Simulation summary

According to r2SCAN+rVV10, the ligand transfer F* + AlCl(CH3)2 → CH3* + AlFCl(CH3), which hands CH3 to a top Al atom (originally bonded to 2 O and 2 F; already with 1 CH3 in place of as many F) on fluorinated α-Al2O3(0001) with 10.2 F/nm² (A = 1.37 nm² per surface cell) (remark: the saddle may be that of another motion; the starting surface has a lower form) has a r(C-Al) at the TS, bond formed of 2.04 angstrom, a r(Al-F) at the TS, bond formed of 1.75 angstrom, an Al-C separation at the saddle point (bond broken in the reaction) of 3.84 angstrom and a lower bound on the barrier's imaginary frequency along the reaction coordinate at the transition state of 36 1/cm.